At the r2SCAN-D4//ωB97X-D3(BJ) level, gaseous FeI3 (name: iron triiodide) (remark: not checked against measurements) shows a vertical ionization energy of 8.89 eV, an adiabatic ionization potential with rearrangement of the cation of 9.55 eV and an electron affinity E(optimized neutral) − E(optimized anion) of 3.61 eV. At the PBE0-D3(BJ)//ωB97X-D3(BJ) level, gaseous AuMe2(PMe3) (name: dimethyl(trimethylphosphine)gold) (remark: not checked against measurements) shows a vertical ionization energy of 6.19 eV, an adiabatic ionization energy of 5.77 eV, a vertical first electron affinity of 0.38 eV, an adiabatic electron affinity (anion is a weakly bound complex of fragments) of 1.83 eV and a VDE of the anionic complex of weakly interacting fragments of 3.50 eV. At the PBE0-D3(BJ)//ωB97X-D3(BJ) level, gaseous GaMe2(OH) (name: hydroxodimethylgallium) (remark: not checked against measurements) shows a vertical ionization energy of 9.76 eV and an adiabatic ionization energy of 9.02 eV. According to B2GP-PLYP-D3(BJ)//ωB97X-D3(BJ), gaseous Rh(OH)3 (name: trihydroxorhodium) (remark: not checked against measurements) has a vertical ionization energy of 9.19 eV, an adiabatic ionization energy of 9.01 eV, a vertical first electron affinity of 0.75 eV, an electron affinity E(optimized neutral) − E(optimized anion) of 1.90 eV and an anion vertical detachment energy of 2.86 eV. According to ωB97M-V//ωB97X-D3(BJ), gaseous Pt(OH)2 (name: dihydroxoplatinum) (remark: not checked against measurements; a ground state's spin is unsure; spin-contaminated) has a vertical ionization energy of 9.74 eV. At the B2GP-PLYP-D3(BJ)//ωB97X-D3(BJ) level, gaseous CO (name: carbon monoxide) shows a vertical ionization energy of 14.03 eV and an adiabatic ionization energy of 14.03 eV. At the PBE0-D3(BJ)//ωB97X-D3(BJ) level, gaseous TeH(CF3) (name: hydrido(trifluoromethyl)tellurium) (remark: not checked against measurements) shows a vertical ionization energy of 9.32 eV, an adiabatic ionization energy of 9.13 eV, an electron affinity E(optimized neutral) − E(optimized anion) of 0.71 eV and an anion vertical detachment energy of 1.91 eV. According to r2SCAN-D4//ωB97X-D3(BJ), gaseous GeH3 (name: germyl radical) (remark: not checked against measurements) has a vertical ionization energy of 8.92 eV, an adiabatic ionization energy of 8.15 eV, a vertical first electron affinity of 0.96 eV, an electron affinity E(optimized neutral) − E(optimized anion) of 1.58 eV and an anion vertical detachment energy of 2.08 eV. At the ωB97M-V//ωB97X-D3(BJ) level, gaseous SiH2(C2H4) (name: (ethylene)dihydridosilicon) (remark: not checked against measurements) shows a vertical ionization energy of 9.26 eV and an adiabatic ionization energy of 8.39 eV. At the PBE0-D3(BJ)//ωB97X-D3(BJ) level, gaseous SiH2F (name: fluorosilyl radical) (remark: not checked against measurements) shows a vertical ionization energy of 9.21 eV, a vertical first electron affinity of 0.81 eV and an anion vertical detachment energy of 1.89 eV. At the B2GP-PLYP-D3(BJ)//ωB97X-D3(BJ) level, gaseous Rh(PH3) (name: (phosphine)rhodium) (remark: not checked against measurements) shows a vertical ionization energy of 7.15 eV, an adiabatic ionization energy of 6.97 eV and a vertical first electron affinity of 0.26 eV. According to ωB97M-V//ωB97X-D3(BJ), gaseous RuH2F2 (name: difluorodihydridoruthenium) (remark: not checked against measurements) has a vertical ionization energy of 10.94 eV, an adiabatic ionization potential with rearrangement of the cation of 9.01 eV, a vertical first electron affinity of 1.55 eV, an electron affinity E(optimized neutral) − E(optimized anion) of 2.09 eV and an anion vertical detachment energy of 2.58 eV. According to r2SCAN-D4//ωB97X-D3(BJ), gaseous CdBr2 (name: cadmium dibromide) (remark: this method's mean absolute error is over its lab check's limit) has a vertical ionization energy of 9.98 eV. At the B2GP-PLYP-D3(BJ)//ωB97X-D3(BJ) level, gaseous Zn(OH) (name: hydroxozinc) (remark: not checked against measurements) shows a vertical ionization energy of 8.71 eV, an adiabatic ionization energy of 8.66 eV, a vertical first electron affinity of 1.40 eV, an electron affinity E(optimized neutral) − E(optimized anion) of 1.51 eV and an anion vertical detachment energy of 1.63 eV. At the r2SCAN-D4//ωB97X-D3(BJ) level, gaseous SbH2(SiMe3) (name: dihydrido(trimethylsilyl)antimony) (remark: not checked against measurements) shows a vertical ionization energy of 8.37 eV and an adiabatic ionization energy of 7.78 eV. According to PBE0-D3(BJ)//ωB97X-D3(BJ), gaseous SnMe3 (name: trimethyltin) (remark: not checked against measurements) has a vertical ionization energy of 7.18 eV, an adiabatic ionization energy of 6.29 eV, a vertical first electron affinity of 0.83 eV, an electron affinity E(optimized neutral) − E(optimized anion) of 1.47 eV and an anion vertical detachment energy of 1.87 eV.